Calculated properties

Crystal & Symmetry & Case & Functional & Remark & Result \\
\hline
alpha-Al2O3 & - & lead incorporated on the aluminum sublattice (Pb_Al), charge 0, spin 1/2, about C3 symmetry, nucleus: Al with 6 O at 1.81 to 1.99 Å, 3.17 Å from the atom with the most spin, mean of 3 alike & hybrid DFT (HSE06) & the isotropic part lacks core polarization & principal ²⁷Al hyperfine coupling of smallest magnitude -4.06 MHz; intermediate-magnitude principal value of the ²⁷Al hyperfine tensor -4.83 MHz; largest-magnitude principal component of A(²⁷Al) -5.57 MHz \\
tetragonal Ta4N3 & I4/mmm & zirconium incorporated on the tantalum sublattice (Zr_Ta), rocksalt superstructure with ordered vacancies, minimum over the inequivalent sites & DFT (r2SCAN) & - & partial charge on zirconium from Bader analysis 1.76 e; magnetic moment on the Zr atom 0 μB; relaxation volume ΔV_rel 2.9 Å^3; minimum Zr-N distance 2.24 Å \\
monoclinic ZrO2 & P21/c & Hf on Zr's site next to Ti on Zr's site, charge -1, spin 1/2, about C1 symmetry, nucleus: Ti with 7 O at 2.03 to 2.34 Å, part of the defect and with the most spin & hybrid DFT (HSE06) & - & ∫(ρ↑ − ρ↓) dV over the atom's Voronoi cell 0.903 electrons; local s-channel spin population (PAW-sphere projection) 0.005 electrons; PAW-sphere p spin population of the atom 0.006 electrons; atomic d spin population ρd (PAW sphere) 0.870 electrons \\
α-quartz SiO2 & - & potassium interstitial next to boron incorporated on the silicon sublattice (K_i–B_Si), charge +1, spin 1/2, about C1 symmetry, nucleus: O with 1 Si at 1.65 Å and 1 K at 2.44 Å, with the most spin & r²SCAN on HSE06 geometries & - & CQ(¹⁷O) -14.9 MHz; ∫(ρ↑ − ρ↓) dV over the atom's Voronoi cell 0.868 electrons \\
amorphous In-Ga-Zn oxide (In:Ga:Zn = 1:4:1) & - & In atom (bonded to 6 O; 3.89 Å from the defect) at interstitial H (charge -1; as H on metal; nearest metals In at 1.7 Å, Ga at 2.6 Å, In at 2.7 Å, Ga at 2.8 Å and Zn at 2.8 Å) & HSE06 on r²SCAN geometries & such values missed their lab check, which had only other elements; a learned potential made the glass; usually not the lowest form at this charge; the sign means little, as η is near 1 & ¹¹⁵In quadrupolar coupling constant C_Q 238 MHz \\
CuBr (bulk) & F-43m & etch reaction CuBr(s) + 2 PMe3(g) → CuBr(PMe3)2(g) & RPBE//r²SCAN+rVV10 & only r2SCAN+rVV10 has a lab check's verdict & ΔE_rxn per atom removed (overall reaction) -1.18 eV \\
hexagonal ZnS & P63mc & wurtzite phase, under uniaxial tensile stress in the [2-1-10] direction & DFT (r2SCAN) & this method missed its lab check & ideal tensile strength σ_ideal at the first Cauchy stress maximum 11.7 GPa; σ_ideal/E 0.122 \\
Si vacancy near the Al2O3/Si(001) interface & - & 4-fold Si-coordinated site in Si, 8.6 Å away from interface 1, where the upper Si(001) face meets Al2O3 & TASK & one site in one model; shallow levels aren't counted; a nearby site is lower; a lower state of another sort isn't counted; the defect moves or rebonds away from this site & stable defect charge at EF − EV = 0, with EV that of Si 0.00 e; equilibrium charge state at EF = EC in Si -2 e \\
(0001) face of 4H-SiC with one hydrogen atom bonded to every surface silicon atom & - & etch step (*C)2SiF2 + HF(g) → (*C)SiF3 + *CH (HF breaking the Si-C back bond; once the site has reacted with 1 HF), 0.98 nm² surface cell & r²SCAN+rVV10 & on the hexagonally stacked one of this polytype's two terraces; other bonds change too & new Si-F bond length in the product 1.58 Å; new C-H bond length in the product 1.08 Å \\
underdense amorphous InGaZnO4 of density 4.75 g/cm³ & - & O atom (bonded to 2 In and 1 Ga; 3.92 Å from the defect) at an O vacancy (charge +2; the missing O was bonded to 3 In and 1 Ga; nearest metals In at 2.0 Å, In at 2.2 Å, Ga at 2.4 Å, In at 2.8 Å and Zn at 3.6 Å) & LAK on r²SCAN geometries & such values missed their lab check; a learned potential made the glass; includes a lasting rearrangement of the glass & ¹⁷O quadrupolar coupling constant C_Q 4.75 MHz \\
SnO2 (P42/mnm) with V on 4.17% of the Sn sites (1.1×10²¹ cm⁻³) & - & periodic array of neutral dopants, at the undoped r2SCAN lattice, no spin-orbit coupling & LAK on r²SCAN geometries & not checked against measurements & mean energy of the third-lowest minority-spin V d level in the conduction band (above the valence band edge) 5.15 eV; bottom of the third-lowest minority-spin V d level in the conduction band (above the valence band edge) 4.62 eV; top of the third-lowest minority-spin V d level in the conduction band (above the valence band edge) 5.73 eV; filling of the third-lowest minority-spin V d level in the conduction band 0.0 %; share on V of the third-lowest minority-spin V d level in the conduction band 42 % \\
cubic RuSi & Pm-3m & solute Sc atoms, Δμi ≤ 0 and vacancy E_f ≥ 0 as the only bounds on the rich limits, no limits from other compounds & PBEsol on r²SCAN geometries & the same calculation in r2SCAN missed its lab check & equilibrium activation energy Q for diffusion via Si vacancies in the Ru-rich limit, measured from its lowest-energy site 3.36 eV; equilibrium activation energy for diffusion by the Si vacancy mechanism, relative to its most stable site (Si-rich limit) 4.28 eV \\